First-principles data

1. ZnTiO3 (zinc titanium oxide) (No. 36), (110) surface, t_film = 11.8 Å: HSE06 electron affinity 3.64 eV
2. In4GaP4Sb (100) (No. 44), t_film = 6.3 Å: r²SCAN (remark: doubtful: the gap is so narrow that the bands may be crossed or inverted) calculated smallest direct gap 0.500 eV
3. Bi5Se8 (bismuth selenide) (No. 216), (001) surface, t_film = 17.9 Å: r²SCAN work function 5.38 eV
4. La6SnSb (P4/mmm), neutral Sn vacancy, 32-atom cell: r²SCAN density of states within about 0.4 eV of the Fermi level 1.196 states/eV per atom
5. Cr4CuTe8 (F-43m): SevenNet-l3i5 (machine-learned potential) Poisson's ratio (Hill average) 0.371, longitudinal speed of sound in a polycrystal 2.839 km/s, transverse speed of sound in a polycrystal 1.286 km/s, elastic Debye temperature 146.0 K
6. intermetallic AuAg2In (No. 119): GGA-PBEsol volume 17.8 Å³ per atom
7. Si7Ge2Sn5 (No. 1), Si_Sn^× defect (site 3 of 5), cell size N_atoms = 42: HISS calculated widest gap near the Fermi level 0.706 eV, calculated gap between filled and empty levels 0.706 eV
8. NaLiReI6 (sodium lithium rhenium iodide) (No. 149): HSE06 (remark: not the ground state) net moment 0.33 μB per atom
9. BaSrMgZnN (Pmmm): HSE06 density of states within about 0.4 eV of the Fermi level 0.572 states/eV per atom
10. intermetallic TaCu2Al (110) (No. 123), t_film = 8.1 Å: GGA-PBEsol work function 4.45 eV
11. Rb2MgCl2Br2 (001) (No. 139), t_film = 8.4 Å: PBEsol+D3(BJ) (remark: doubtful: it includes the strain energy of another functional's geometry) surface energy 0.25 J/m²
12. Cu2HgO4 (copper mercury oxide) (No. 141), Hg_Cu^× defect, cell size N_atoms = 28: r2SCANh calculated widest gap near the Fermi level 1.022 eV, calculated gap between filled and empty levels 1.022 eV, net spin moment of the cell 1 μB, largest spin moment on one atom 0.240 μB